When an O atom (bonded to 1 In, 2 Ga and 1 Zn; 3.96 Å from the defect) at interstitial H (charge -1; as H on metal; nearest metals Zn at 1.7 Å, Ga at 1.9 Å, In at 3.0 Å, In at 3.3 Å and Zn at 3.4 Å) in amorphous InGaZnO4 (a-InGaZnO4) is calculated with HSE06 on r2SCAN geometries (remark: such values missed their lab check; a learned potential made the glass; usually not the lowest form at this charge), the C_Q(¹⁷O) is -2.67 MHz.
When an O atom (bonded to 2 Ga and 1 Zn at 1.82 to 1.97 Å) in amorphous 1:2:1 indium-gallium-zinc oxide (no defects, quench #3) is calculated with r2SCAN meta-GGA (remark: such values missed their lab check; a learned potential made the glass), the C_Q(¹⁷O) is 5.34 MHz and the electric-field-gradient (EFG) asymmetry η is 0.47.